Simulation summary

We ran DFT-r2SCAN on LiMgAuS2 (Pccm) and found that its distance to the convex hull is 80 meV atom⁻¹, its cohesive energy is 3.61 eV/atom, its calculated density is 4.83 g/cm³ and its formation enthalpy with spin-orbit coupling is -1.082 eV/atom. We ran DFT-r2SCAN on AuNb3Ta4 (Pmmm) and found that its volume per atom is 17.8 A^3/atom. We ran r²SCAN+U on FeMg2O6Sb (P21/m) and found that its net spin moment is 0.00 μ_B/atom. We ran DFT-r2SCAN on Nd2B5 (C2/c) and found that its elastic tensor component C44 is 106 GPa, its elastic tensor component C55 is 98.0 GPa, its elastic tensor component C66 is 40.5 GPa, its elastic tensor component C15 is 56.5 GPa, its elastic tensor component C25 is -12.3 GPa and its elastic tensor component C35 is -25.9 GPa. We ran DFT-r2SCAN on CaMg2Sr3 (P4/mmm) and found that its volume per atom is 41.3 A^3/atom. We ran DFT-r2SCAN on Rb3NaPbO4 (P21/c) and found that its n(O 2p) per atom summed over filled states is 5.1 and its occupied O 2p band centre relative to the VBM is -0.67 eV. When Bi2CSc2Zr2 (I4/mmm) is calculated with DFT-r2SCAN, the n(Sc 3d) per atom summed over filled states is 1.8, the occupied Sc 3d band centre relative to E_F is -2.15 eV, the n(Zr 4d) per atom summed over filled states is 3.1, the occupied Zr 4d band centre relative to E_F is -2.57 eV, the n(C 2p) per atom summed over filled states is 3.3 and the occupied C 2p band centre relative to E_F is -3.61 eV. When CsO19P5Ti3 (Cm) is calculated with DFT-r2SCAN, the first-neighbor distance r(P–O) is 1.50 Å, the first-neighbor distance r(Ti–O) is 1.82 Å and the first-neighbor distance r(Cs–O) is 3.12 Å. We ran DFT-HSE06 on Ag3Br6Cl2Ru (C2/m) and found that its theoretical electronic band gap is 0.00 eV. When MnO8P2Rb (P-1) is calculated with r²SCAN+U, the Mn magnetic moment is 2.60 μ_B. When La5Pt2Sb (I4/mcm) is calculated with DFT-r2SCAN, the net spin moment is 0.07 μ_B/atom. We ran DFT-r2SCAN on Ag2TeO4 (Pbam) and found that its real part of the dielectric constant at a wavelength of 633 nm is 5.0 and its imaginary part of the dielectric constant at a wavelength of 633 nm is 2.0.